Q: What does r2SCAN+rVV10 with PBEsol's Born charges and ε∞ give for the Ruddlesden-Popper form of Sr2TiO4 (monodomain epitaxial (001) film, misfit strain +1%, I4/mmm symmetry, a ≤ b in the ideal RP setting, at 0 K and constant strain) (remark: this method missed its lab check)?
A: The average static permittivity ⟨εs⟩ is 90.0, the static out-of-plane permittivity is 17.9, the static dielectric constant along a is 126, the b-axis static k value is 126 and the static permittivity parallel to the c axis is 17.9.

Task: estimate the LDA result for the polar Pca2₁ phase of Hf0.5Zr0.5O2 with 3.12 cat.% Ga and 3.12 cat.% Ta (zero pressure, one Hf15Zr15GaTaO64 SQS).
Answer: direction-averaged clamped-strain static permittivity 23.2, clamped static relative permittivity along a (long axis) 20.3, static dielectric constant along b at fixed strain 25.6 and ε33^S (static, polar axis c) 23.8

Q: What does PBEsol give for polar orthorhombic (Pca21) ZrO2 with Gd on 6.25% of the cation sites and compensating vacancies on 1.56% of the O sites ((001) film at -3% biaxial strain, one quasi-random Zr30Gd2O63 cell) (remark: not checked against measurements)?
A: The direction-averaged clamped-strain static permittivity is 28.1, the film k value (static, out-of-plane, fixed strain) is 36.4, the mean high-frequency relative permittivity is 5.46, the clamped static relative permittivity along a (long axis) is 20.9, the static dielectric constant along b at fixed strain is 27.0 and the ε33^S (static, polar axis c) is 36.4.

Task: estimate the r2SCAN+rVV10 result for Pca2₁ HfO2 with 3.12% Ba on cation sites, compensated by vacancies on 1.56% of O sites ((111) film, equibiaxial strain -2%, one SQS realization, cell contents Hf31BaO63) (remark: not checked against measurements).
Answer: direction-averaged clamped-strain static permittivity 20.3, film k value (static, out-of-plane, fixed strain) 21.8, mean high-frequency relative permittivity 4.73, clamped static relative permittivity along a (long axis) 18.2, static dielectric constant along b at fixed strain 20.8 and ε33^S (static, polar axis c) 21.9

Q: What does PBEsol give for monoclinic (P21/c) HfO2 with Sc on 6.25% of the cation sites and compensating vacancies on 1.56% of the O sites (clamped to the polar phase's (111) plane at 0% biaxial strain, in its own lowest orientation, one quasi-random Hf30Sc2O63 cell) (remark: not checked against measurements; the monoclinic phase is strongly distorted)?
A: The direction-averaged clamped-strain static permittivity is 24.4, the clamped out-of-plane static permittivity, long axis ≈55° and twofold axis ≈55° from the film normal, normal within its acute angle is 21.5, the mean high-frequency relative permittivity is 4.91, the smallest principal static relative permittivity, strain-clamped is 16.3, the intermediate principal value of the clamped static dielectric tensor is 22.6 and the greatest principal value of the static relative permittivity tensor at zero strain change is 34.2.

Q: What does HSE06 give for Pca2₁ HfO2 with 6.25% Ca on cation sites, compensated by vacancies on 3.12% of O sites (zero pressure, one Hf30Ca2O62 SQS)?
A: The direction-averaged clamped-strain static permittivity is 20.7, the clamped static relative permittivity along a (long axis) is 18.6, the static dielectric constant along b at fixed strain is 21.3 and the ε33^S (static, polar axis c) is 22.1.

Q: What does LDA give for polar orthorhombic (Pca21) HfO2 with Al on 3.12% of the cation sites and F on 1.56% of the anion sites (stress-free, one quasi-random Hf31AlO63F cell)?
A: The direction-averaged clamped-strain static permittivity is 21.0, the clamped static relative permittivity along a (long axis) is 18.6, the static dielectric constant along b at fixed strain is 23.1 and the ε33^S (static, polar axis c) is 21.2.

Q: What does r2SCAN+rVV10 with PBEsol's Born charges and ε∞ give for the rutile modification of TiO2 ((100) film at 0% biaxial strain, space group P42/mnm, the ideal rutile cell's axes, single domain at 0 K and fixed strain) (remark: this method missed its lab check; undoped rutile TiO2 comes out much too soft)?
A: The average static permittivity ⟨εs⟩ is 325, the static out-of-plane permittivity is 267, the static dielectric constant along a is 267, the b-axis static k value is 268 and the static permittivity parallel to the c axis is 440.

Q: What does PBEsol give for the polar o-phase of ZrO2 (Pca2₁) (+3% biaxial strain in the (011) plane of the film) (remark: not checked against measurements)?
A: The direction-averaged clamped-strain static permittivity is 30.6, the film k value (static, out-of-plane, fixed strain) is 31.6, the mean high-frequency relative permittivity is 5.49, the clamped static relative permittivity along a (long axis) is 24.4, the static dielectric constant along b at fixed strain is 33.2 and the ε33^S (static, polar axis c) is 34.2.

Q: What does LDA give for anatase-phase TiO2 with 4 F substituted for O and 1 Ti atom removed in a cell of 8 formula units (minimum-energy configuration among those examined, no residual stress, sp. gr. P2, anatase parent-cell axes (a ≤ b), monodomain at constant strain and 0 K) (remark: the same calculation in r2SCAN+rVV10 missed its lab check)?
A: The average static permittivity ⟨εs⟩ is 38.4, the static dielectric constant along a is 47.6, the b-axis static k value is 47.6 and the static permittivity parallel to the c axis is 20.0.

Q: What does PBEsol give for dual cation-doped m-ZrO2 (P21/c) with La on 12.5% and Si on 6.25% of cation sites and charge-compensating vacancies on 3.12% of O sites (zero pressure, one Zr26La4Si2O62 SQS)?
A: The direction-averaged clamped-strain static permittivity is 21.5, the smallest principal static relative permittivity, strain-clamped is 19.2, the intermediate principal value of the clamped static dielectric tensor is 21.4 and the greatest principal value of the static relative permittivity tensor at zero strain change is 23.9.

Q: What does PBEsol give for ZrO2 with the monoclinic P21/c structure and 6.25% cationic substitution by Ge (-1% biaxial strain relative to the polar phase's (111) plane, lowest-energy orientation for this phase, one Zr30Ge2O64 SQS cell) (remark: not checked against measurements; the monoclinic phase is strongly distorted)?
A: The direction-averaged clamped-strain static permittivity is 24.5, the clamped out-of-plane static permittivity, long axis ≈55° and twofold axis ≈55° from the film normal, normal within its acute angle is 22.9, the mean high-frequency relative permittivity is 5.27, the smallest principal static relative permittivity, strain-clamped is 17.8, the intermediate principal value of the clamped static dielectric tensor is 24.2 and the greatest principal value of the static relative permittivity tensor at zero strain change is 31.4.

Task: estimate the r2SCAN+rVV10 with PBEsol's Born charges and ε∞ result for rutile-type TiO2 with 1 Ga and 1 Sb substituted on the Ti sublattice per 8-formula-unit cell (energetically preferred among the configurations studied, no residual stress, space group No. 44 (Imm2), a ≤ b (ideal rutile host axes), monodomain at 0 K with strain held fixed) (remark: this method missed its lab check; the cell is polar, so this may be a frozen ferroelectric's response; undoped rutile TiO2 comes out much too soft).
Answer: average static permittivity ⟨εs⟩ 143, static dielectric constant along a 151, b-axis static k value 151 and static permittivity parallel to the c axis 125

Task: estimate the LDA result for polar orthorhombic (Pca21) ZrO2 with Ce on 6.25% of the cation sites ((001) film at +3% biaxial strain, one quasi-random Zr30Ce2O64 cell) (remark: not checked against measurements).
Answer: direction-averaged clamped-strain static permittivity 29.5, film k value (static, out-of-plane, fixed strain) 30.2, mean high-frequency relative permittivity 5.67, clamped static relative permittivity along a (long axis) 24.3, static dielectric constant along b at fixed strain 34.1 and ε33^S (static, polar axis c) 30.2

Task: estimate the HSE06 result for indium and tantalum co-doped Hf0.5Zr0.5O2, monoclinic P21/c polymorph, 12.5% and 12.5% of cation sites respectively (zero pressure, one Hf12Zr12In4Ta4O64 SQS).
Answer: direction-averaged clamped-strain static permittivity 19.0, smallest principal static relative permittivity, strain-clamped 15.6, intermediate principal value of the clamped static dielectric tensor 19.8 and greatest principal value of the static relative permittivity tensor at zero strain change 21.4

Q: What does r2SCAN give for t-phase (P42/nmc) HfO2 with Zr dopants on 25% of cation sites filling adjacent cation planes in turn, planes normal to b in the polar phase (relaxed lattice, Hf24Zr8O64 simulation cell) (remark: the same calculation in r2SCAN+rVV10 missed its lab check; functionals disagree widely)?
A: The direction-averaged clamped-strain static permittivity is 95.3, the smallest principal static relative permittivity, strain-clamped is 17.2, the intermediate principal value of the clamped static dielectric tensor is 129.7 and the greatest principal value of the static relative permittivity tensor at zero strain change is 139.2.

Task: estimate the r2SCAN+rVV10 result for Pca2₁ Hf0.5Zr0.5O2 with 6.25% La on cation sites, compensated by vacancies on 1.56% of O sites ((001) film, equibiaxial strain -3%, one SQS realization, cell contents Hf15Zr15La2O63) (remark: not checked against measurements).
Answer: direction-averaged clamped-strain static permittivity 22.2, film k value (static, out-of-plane, fixed strain) 25.3, mean high-frequency relative permittivity 4.90, clamped static relative permittivity along a (long axis) 19.3, static dielectric constant along b at fixed strain 22.1 and ε33^S (static, polar axis c) 25.3

Task: estimate the LDA result for Pca2₁ Hf0.5Zr0.5O2 with 6.25% Sr on cation sites, compensated by vacancies on 3.12% of O sites ((001) film, equibiaxial strain 0%, one SQS realization, cell contents Hf15Zr15Sr2O62) (remark: not checked against measurements).
Answer: direction-averaged clamped-strain static permittivity 23.0, film k value (static, out-of-plane, fixed strain) 25.0, mean high-frequency relative permittivity 5.20, clamped static relative permittivity along a (long axis) 20.5, static dielectric constant along b at fixed strain 23.6 and ε33^S (static, polar axis c) 25.0

Q: What does PBEsol give for Pca2₁ ZrO2 with 18.8% Tm on cation sites, compensated by vacancies on 4.69% of O sites (zero pressure, one Zr26Tm6O61 SQS) (remark: the polar phase is strongly distorted)?
A: The direction-averaged clamped-strain static permittivity is 30.0, the clamped static relative permittivity along a (long axis) is 25.1, the static dielectric constant along b at fixed strain is 27.5 and the ε33^S (static, polar axis c) is 37.4.

Task: estimate the r2SCAN+rVV10 result for tetragonal (P42/nmc) ZrO2:Sc with Sc at a cation-site fraction of 6.25% and compensating V_O at an O-site fraction of 1.56% (zero pressure, one Zr30Sc2O63 SQS) (remark: this method missed its lab check).
Answer: direction-averaged clamped-strain static permittivity 44.1, smallest principal static relative permittivity, strain-clamped 19.5, intermediate principal value of the clamped static dielectric tensor 55.3 and greatest principal value of the static relative permittivity tensor at zero strain change 57.5

Q: What does r2SCAN give for dual cation-doped m-ZrO2 (P21/c) with La on 3.12% and Y on 3.12% of cation sites and charge-compensating vacancies on 1.56% of O sites (zero pressure, one Zr30LaYO63 SQS)?
A: The direction-averaged clamped-strain static permittivity is 20.5, the smallest principal static relative permittivity, strain-clamped is 17.3, the intermediate principal value of the clamped static dielectric tensor is 21.6 and the greatest principal value of the static relative permittivity tensor at zero strain change is 22.7.

Task: estimate the LDA result for Zn-substituted m-phase ZrO2 (P21/c) with a Zn cation fraction of 9.38% and a compensating O-vacancy fraction of 4.69% (zero pressure, one Zr29Zn3O61 SQS).
Answer: direction-averaged clamped-strain static permittivity 19.1, smallest principal static relative permittivity, strain-clamped 16.8, intermediate principal value of the clamped static dielectric tensor 20.0 and greatest principal value of the static relative permittivity tensor at zero strain change 20.4

Q: What does r2SCAN+rVV10 give for tetragonal (P42/nmc) Hf0.5Zr0.5O2 with Ti on 12.5% of the cation sites (clamped to the polar phase's (111) plane at 0% biaxial strain, in its own lowest orientation, one quasi-random Hf14Zr14Ti4O64 cell) (remark: this method missed its lab check; the tetragonal cell is distorted, and is tetragonal only on average)?
A: The direction-averaged clamped-strain static permittivity is 54.7, the static ε^S33 in the film frame, fourfold axis at ~55° to the film normal is 63.4, the smallest principal static relative permittivity, strain-clamped is 19.3, the intermediate principal value of the clamped static dielectric tensor is 50.0 and the greatest principal value of the static relative permittivity tensor at zero strain change is 94.7.

Q: What does LDA give for t-Hf0.5Zr0.5O2 (P42/nmc) (-3% biaxial strain relative to the polar phase's (011) plane, lowest-energy orientation for this phase, one Hf16Zr16O64 SQS cell) (remark: the same calculation in r2SCAN+rVV10 missed its lab check; the tetragonal cell is distorted, and is tetragonal only on average)?
A: The direction-averaged clamped-strain static permittivity is 18.5, the static ε^S33 in the film frame, fourfold axis at ~45° to the film normal is 15.2, the smallest principal static relative permittivity, strain-clamped is 14.1, the intermediate principal value of the clamped static dielectric tensor is 19.8 and the greatest principal value of the static relative permittivity tensor at zero strain change is 21.6.

Task: estimate the PBEsol result for tetragonal (P42/nmc) Hf0.5Zr0.5O2:Ga with Ga at a cation-site fraction of 12.5% and compensating V_O at an O-site fraction of 3.12% (+2% biaxial strain relative to the polar phase's (111) plane, lowest-energy orientation for this phase, one Hf14Zr14Ga4O62 SQS cell) (remark: the same calculation in r2SCAN+rVV10 missed its lab check; the tetragonal cell is distorted, and is tetragonal only on average).
Answer: direction-averaged clamped-strain static permittivity 32.0, static ε^S33 in the film frame, fourfold axis at ~55° to the film normal 34.4, smallest principal static relative permittivity, strain-clamped 21.4, intermediate principal value of the clamped static dielectric tensor 33.9 and greatest principal value of the static relative permittivity tensor at zero strain change 40.7

Task: estimate the r2SCAN+rVV10 result for Gd-substituted m-phase HfO2 (P21/c) with a Gd cation fraction of 12.5% and a compensating O-vacancy fraction of 3.12% (-2% biaxial strain relative to the polar phase's (001) plane, lowest-energy orientation for this phase, one Hf28Gd4O62 SQS cell) (remark: not checked against measurements).
Answer: direction-averaged clamped-strain static permittivity 16.6, clamped out-of-plane static dielectric constant with the long axis normal to the film and the 2-fold axis in-plane 15.0, mean high-frequency relative permittivity 4.52, smallest principal static relative permittivity, strain-clamped 14.6, intermediate principal value of the clamped static dielectric tensor 17.3 and greatest principal value of the static relative permittivity tensor at zero strain change 18.0

Task: estimate the r2SCAN+rVV10 with PBEsol's Born charges and ε∞ result for PbTiO3 with the perovskite structure ((001) film at 0% biaxial strain, space group Amm2, pseudocubic axes a ≤ b, single domain at 0 K and fixed strain) (remark: this method missed its lab check; functionals disagree over twofold along one direction; the cell is polar, so this may be a frozen ferroelectric's response).
Answer: average static permittivity ⟨εs⟩ 333, static out-of-plane permittivity 398, static dielectric constant along a 300, b-axis static k value 300 and static permittivity parallel to the c axis 398

Task: estimate the r2SCAN+rVV10 result for monoclinic (P21/c) HfO2 with In on 6.25% of the cation sites and compensating vacancies on 1.56% of the O sites (stress-free, one quasi-random Hf30In2O63 cell).
Answer: direction-averaged clamped-strain static permittivity 17.0, smallest principal static relative permittivity, strain-clamped 14.1, intermediate principal value of the clamped static dielectric tensor 17.8 and greatest principal value of the static relative permittivity tensor at zero strain change 19.1

Task: estimate the r2SCAN result for Y-substituted m-phase ZrO2 (P21/c) with an Y cation fraction of 6.25% and a compensating O-vacancy fraction of 1.56% (+3% biaxial strain relative to the polar phase's (111) plane, lowest-energy orientation for this phase, one Zr30Y2O63 SQS cell) (remark: not checked against measurements).
Answer: direction-averaged clamped-strain static permittivity 21.3, static permittivity normal to the film at fixed strain, with its long axis at about 55° to the film's normal, its twofold axis at about 55° to the film's normal and the normal within its obtuse angle 21.3, mean high-frequency relative permittivity 4.87, smallest principal static relative permittivity, strain-clamped 17.8, intermediate principal value of the clamped static dielectric tensor 22.3 and greatest principal value of the static relative permittivity tensor at zero strain change 23.9

Task: estimate the LDA result for anatase TiO2 with 4 In for Ti and 4 Sb for Ti in 8 formula units (lowest arrangement found, stress-free, space group I-4m2, the ideal anatase cell's axes a ≤ b, single domain at 0 K and fixed strain) (remark: the same calculation in r2SCAN+rVV10 missed its lab check).
Answer: average static permittivity ⟨εs⟩ 10.2, static dielectric constant along a 10.6, b-axis static k value 10.6 and static permittivity parallel to the c axis 9.31

Task: estimate the LDA result for tetragonal (P42/nmc) HfO2:Nd with Nd at a cation-site fraction of 12.5% and compensating V_O at an O-site fraction of 3.12% (zero pressure, one Hf28Nd4O62 SQS) (remark: the same calculation in r2SCAN+rVV10 missed its lab check; the cell is held, and may deform if free; linear only in small fields).
Answer: direction-averaged clamped-strain static permittivity 35.6, smallest principal static relative permittivity, strain-clamped 25.2, intermediate principal value of the clamped static dielectric tensor 32.5 and greatest principal value of the static relative permittivity tensor at zero strain change 49.2

Q: What does r2SCAN+rVV10 with PBEsol's Born charges and ε∞ give for Ba-substituted Ruddlesden-Popper Sr3Ti2O7 (2 Ba on Sr sites per 2 f.u.) (lowest arrangement found, stress-free, space group I4/mmm, the ideal Ruddlesden-Popper cell's axes a ≤ b, single domain at 0 K and fixed strain) (remark: this method missed its lab check; functionals disagree over twofold along one direction)?
A: The average static permittivity ⟨εs⟩ is 221, the static dielectric constant along a is 316, the b-axis static k value is 316 and the static permittivity parallel to the c axis is 31.2.